{"compound": "cubic Na2O4W", "system": "vanadium substituting for W, on 1 of 4 sublattice sites", "method": "r2SCAN", "net spin moment of the cell [μB]": 1, "largest spin moment on one atom [μB]": 0.243}
{"compound": "γ-GaSe", "space_group": "R3m", "system": "neutral Ga on the Se site (site 2 of 2), simulation box of 28 atoms", "method": "PBE+D3(BJ)", "net spin moment of the cell [μB]": 0.995, "largest spin moment on one atom [μB]": 0.111}